Crystal, Symmetry, Functional, Result
Ba2ScInS5, Cmc21, r²SCAN+rVV10, S 3p orbital occupancy per atom 5.0; occupied S 3p band centre relative to the VBM -1.60 eV
La4Co3MnO12, P-1, r²SCAN+U, Mn 3d orbital occupancy per atom 4.8; occupied Mn 3d band centre relative to the VBM -4.42 eV; O 2p orbital occupancy per atom 4.9; occupied O 2p band centre relative to the VBM -3.12 eV
hexagonal Al3RuSc3Ge2, P-62m, r²SCAN, Ge 4s orbital occupancy per atom 1.3; normalized first moment of the occupied Ge 4s projected density of states about EF -9.22 eV; Ge 4p orbital occupancy per atom 3.3; normalized first moment of the occupied Ge 4p projected density of states about EF -3.16 eV
tetragonal AlZr2Sc, I4/mmm, r²SCAN, Sc 3d orbital occupancy per atom 1.8; normalized first moment of the occupied Sc 3d projected density of states about EF -1.27 eV; Zr 4d orbital occupancy per atom 3.2; normalized first moment of the occupied Zr 4d projected density of states about EF -1.32 eV; Al 3p orbital occupancy per atom 2.5; normalized first moment of the occupied Al 3p projected density of states about EF -2.13 eV
monoclinic PdNi3Ti3As4, Pm, r²SCAN, As 4s orbital occupancy per atom 1.6; normalized first moment of the occupied As 4s projected density of states about EF -12.29 eV; As 4p orbital occupancy per atom 3.8; normalized first moment of the occupied As 4p projected density of states about EF -4.46 eV
monoclinic C5H12AlN, P21/c, r²SCAN+rVV10, C 2p orbital occupancy per atom 3.1; occupied C 2p band centre relative to the VBM -4.39 eV
monoclinic Cu6Ge5, C2/c, r²SCAN, Cu 3d orbital occupancy per atom 9.7; normalized first moment of the occupied Cu 3d projected density of states about EF -3.78 eV; Ge 4s orbital occupancy per atom 1.6; normalized first moment of the occupied Ge 4s projected density of states about EF -8.51 eV; Ge 4p orbital occupancy per atom 2.9; normalized first moment of the occupied Ge 4p projected density of states about EF -3.69 eV
BiSbO4, Cmcm, r²SCAN, Sb 5p orbital occupancy per atom 1.0; occupied Sb 5p band centre relative to the VBM -5.07 eV; O 2p orbital occupancy per atom 5.1; occupied O 2p band centre relative to the VBM -2.53 eV